Computed values

- kesterite-type Cu$_2$ZnSnS$_4$ (001)/orthorhombic La$_3$TaO$_7$ (100) stack: r2SCAN+rVV10 work per unit area to separate the interface into two free surfaces 1.75 J m⁻², shortest interatomic distance across the interface 2.02 Å, interface dipole potential 2.97 eV
- N_Si at the GaP/Si(001) heterointerface, 1.69×10¹⁴/cm²: r²SCAN (remark: another sort of site lies lower) dopant segregation energy (interface minus Si bulk) -0.52 eV, band line-up shift (GaP minus Si) -0.03 eV
- amorphous Pr$_{0.7}$Zr$_{0.3}$ON$_{0.43}$/GaN gate stack: r2SCAN with hybrid band edges (remark: a learned potential made the glass; this method failed a lab check: barrier for electrons; 4f levels left out) CBO (Pr0.7Zr0.3ON0.43 relative to GaN) 0.883 eV
- In$_x$Al$_{1-x}$As (x = 0.625)/AlAs$_{1-x}$Sb$_x$ (x = 0.1875) heterostructure (substrate: InP(001)): HSE06 + SOC CBO (AlAs$_{0.8125}$Sb$_{0.1875}$ relative to In$_{0.625}$Al$_{0.375}$As) 0.317 eV, VBO (In$_{0.625}$Al$_{0.375}$As relative to AlAs$_{0.8125}$Sb$_{0.1875}$) 0.026 eV, calculated energy gap of In$_{0.625}$Al$_{0.375}$As 1.149 eV, calculated energy gap of AlAs$_{0.8125}$Sb$_{0.1875}$ 1.491 eV